With DFT-PBEsol, we obtain for tetragonal Cu3 Ni4 in I4/mmm, tetragonal (+1.5% biaxial strain in the (001) plane) a total magnetic moment per atom of 0.24 μB per atom.
With DFT-HSE06, we obtain for VNbO4 in Cmm2 (spins up-up-down) a maximum spin magnetic moment on a single atom of 1.792 μ_B.
Calculations on monoclinic Ge2 Si4 Ti2 W1 in C2/m, monoclinic with DFT-r2SCAN yield an atomic volume of 14.5 Å^3/atom.
With PET-OMat-S (machine-learned potential), we obtain for SrCaAu2In2 in P-3m1 an elastic stiffness constant C44 of 18.77 GPa, a ν_H of 0.301, a polycrystalline longitudinal sound velocity of 2.966 km/s, a polycrystalline shear wave velocity of 1.581 km/s and a θ_D from the mean sound velocity of 177.1 K.
Calculations on trigonal Cu1 Ni8 Pd1 Sn2 in P3m1, trigonal with DFT-PBEsol yield an atomic volume of 12.3 Å^3/atom.
With r2SCAN+rVV10, we obtain for CuNi5Al2 in I4/mmm (remark: doubtful: it includes the strain energy of another functional's geometry) a formation energy per atom of -0.39 eV atom⁻¹.
Calculations on orthorhombic Al1 Nb1 Ru1 in Pmma, orthorhombic with PET-OMAD-S (machine-learned potential) yield an atomic volume of 15.3 Å^3/atom.
Calculations on triclinic Br4 N2 O4 U1 in P-1, triclinic with DD-r2SCANH yield a calculated min. direct gap of 3.061 eV.